| compound | symmetry | system | experimental value | theory | remark | result |
|---|---|---|---|---|---|---|
| Nb8Ni | I4/mmm | (100) surface, 4.8 Å film | - | r2SCAN+rVV10 | - | work function 3.82 eV |
| RuRh$_{2}$Pt intermetallic | No. 139 | (100) surface, 5.7 Å film | - | HISS+SOC | - | theoretical band gap 0.00 eV |
| SnPb$_{5}$SeS$_{5}$ | No. 6 | - | - | DFT (PBEsol) | - | mean atomic volume 25.8 A^3/atom |
| GdPd$_{2}$Si (gadolinium palladium silicide) | No. 62 | (100) surface, 11.0 Å film | - | DFT (PBEsol) | - | surface energy 1.76 J m⁻² |
| InAl$_{5}$PAs$_{5}$ | No. 1 | - | - | PBE0 | - | theoretical max. energy gap near E$_{F}$ 2.833 eV; theoretical HOMO-LUMO gap 2.833 eV |
| MnReAu$_{2}$Ga$_{4}$ intermetallic | No. 12 | - | - | DFT (PBEsol) | - | ρ$_{calc}$ 12.14 g/cm^3; nearest-neighbor distance averaged over all atoms 2.561 Å; a 12.97 Å; b lattice parameter 5.673 Å; lattice parameter c 9.366 Å; conventional unit cell angle β 133.5 deg |
| Ta4AlC3 | P63/mmc | Pd substituting for Ta (6-fold site), 3.12% Pd | - | DFT (r2SCAN) | - | a 3.123 Å; lattice parameter c 24.22 Å; mean dopant–neighbour distance over the 6 closest atoms 2.307 Å; change in cell volume per atom 0.153 % |
| RuO$_{2}$ (ruthenium oxide) | No. 12 | (001) surface, 10.8 Å film | - | hybrid DFT (HSE06) | - | density of electronic states g(E) within roughly 0.2 eV on either side of the Fermi level 0.291 states/eV per atom |
| Ca$_{6}$SeTe$_{2}$S$_{3}$ | No. 5 | - | - | SOGGA11 | doubtful | average electron effective mass 0.39 m_0 |
| C40 CrSi$_{2}$ | No. 180 | substitutional yttrium on the chromium site (YCr), 16.7% Y | - | DFT (r2SCAN) | - | a 4.576 Å; lattice parameter c 6.373 Å; mean dopant–neighbour distance over the 10 closest atoms 2.653 Å; change in cell volume per atom 10.58 % |
| SrAgZn$_{2}$In intermetallic | No. 44 | (100) surface, 8.7 Å film | - | DFT (r2SCAN) | - | nearest-neighbor distance averaged over all atoms 2.743 Å; film thickness measured between the outermost atomic centers 6.632 Å; shortest nearest-neighbor distance 2.528 Å |
| Sc6Bi2SbSe3 | C2/m | - | - | DFT (r2SCAN) | - | ρ$_{calc}$ 6.207 g/cm^3; nearest-neighbor distance averaged over all atoms 2.809 Å; a 6.962 Å; b lattice parameter 12.06 Å; lattice parameter c 7.061 Å; conventional unit cell angle β 109.2 deg |
| Co$_{4}$Pd$_{3}$ intermetallic | No. 71 | (100) surface, 6.5 Å film | - | DFT-LDA | - | work function 4.53 eV |
| CaAg$_{2}$GeF$_{8}$ | No. 65 | (010) surface, 11.4 Å film | - | DFT-LDA | - | ionization potential (IP) 6.50 eV |
| RhPt$_{5}$Pd$_{4}$ intermetallic | No. 123 | (110) surface, 3.9 Å film | - | hybrid DFT (HSE06) | doubtful: it includes the strain energy of another functional's geometry | surface energy 1.93 J m⁻² |
| MgFePd$_{6}$ intermetallic | No. 123 | substitutional silver on the magnesium site (AgMg), 1 in 4 | - | DFT (r2SCAN) | doubtful | net spin magnetisation per cell 18.84 μ_B |
| Pt$_{2}$Pd$_{4}$In intermetallic | No. 12 | (001) surface, 12.5 Å film | - | r2SCAN+SOC | doubtful: it includes the strain energy of another functional's geometry | surface energy 2.16 J m⁻² |
| Mg8SeTe7 | Pmm2 | - | - | DFT (PBEsol) | - | formation enthalpy -0.87 eV/atom |
| Sr$_{2}$Pt$_{3}$ZnGe$_{4}$ (strontium platinum zinc germanide) | No. 21 | - | - | hybrid DFT (HSE06) | - | density of electronic states g(E) within roughly 0.4 eV on either side of the Fermi level 0.328 states/eV per atom |
| BaCuSi (barium copper silicide) | No. 187 | - | - | DFT (r2SCAN) | - | density of electronic states g(E) within roughly 0.4 eV on either side of the Fermi level 0.728 states/eV per atom |
| K2BeGeTe4 | I-4 | neutral Te vacancy, 32-atom cell, from the pure elements | - | DFT (r2SCAN) | - | defect formation energy 1.20 eV |
| TaNbNi intermetallic | No. 70 | (100) surface, 6.3 Å film | - | DFT (r2SCAN) | - | density of electronic states g(E) within roughly 0.2 eV on either side of the Fermi level 1.143 states/eV per atom |
| SrIrRh$_{2}$Ga$_{4}$ intermetallic | No. 166 | - | - | r2SCAN+SOC | doubtful: it includes the strain energy of another functional's geometry | formation enthalpy -0.60 eV/atom |
| Cs$_{3}$H$_{2}$F | No. 139 | (100) surface, 10.8 Å film | - | hybrid DFT (HSE06) | - | film thickness measured between the outermost atomic centers 8.806 Å; shortest nearest-neighbor distance 2.916 Å |
| alpha-As$_{2}$Te$_{3}$ | - | substitutional aluminum on the arsenic site (AlAs) (3-fold site), 1 in 12 | undoped As2Te3 (C2/m): band gap = 1.0 eV (298 K) | OFR2 | - | theoretical max. energy gap near E$_{F}$ 0.562 eV; theoretical HOMO-LUMO gap 0.562 eV |
| Y5Ge3 | Fmmm | Zn substituting for Ge (9-fold site), 1 in 12 | - | DFT (r2SCAN) | - | density of electronic states g(E) within roughly 0.4 eV on either side of the Fermi level 0.864 states/eV per atom |
| VMo2NbO8 | Cmmm | - | - | MS1 | not the ground state | density of electronic states g(E) within roughly 0.4 eV on either side of the Fermi level 0.299 states/eV per atom; degree of spin polarisation around E$_{F}$ 5.38 %; maximum local spin moment 1.703 μ_B |
| ordered Mo$_{0.5}$W$_{0.5}$Pd$_{2}$ | No. 59 | - | - | PET-OMat-S (machine-learned potential) | - | Debye temperature Θ$_{D}$ from the average sound velocity 354.0 K |
| MgFeCr$_{4}$O$_{8}$ (magnesium iron chromium oxide) | No. 44 | neutral oxygen vacancy (VO) (site 2 of 4), 28-atom cell | - | DFT (r2SCAN) | - | density of electronic states g(E) within roughly 0.4 eV on either side of the Fermi level 0.144 states/eV per atom; degree of spin polarisation around E$_{F}$ -80.05 %; net spin magnetisation per cell 8 μ_B; maximum local spin moment 3.558 μ_B |
| MgHf$_{3}$N$_{4}$ (magnesium hafnium nitride) | No. 221 | neutral nitrogen vacancy (VN) (next to 6 Hf), 32-atom cell | - | hybrid DFT (HSE06) | - | density of electronic states g(E) within roughly 0.4 eV on either side of the Fermi level 0.163 states/eV per atom |
| CaZnAsCl | R-3m | sheet, 2 layers | - | r2SCAN+D4 | - | average electron effective mass 0.11 m_0 |
| Mg$_{3}$TiTa$_{3}$N$_{8}$ (magnesium titanium tantalum nitride) | No. 166 | neutral nitrogen vacancy (VN) (6-fold site), 30-atom cell, from the pure elements | - | hybrid DFT (HSE06) | doubtful: it includes the strain energy of another functional's geometry | defect formation energy 3.68 eV |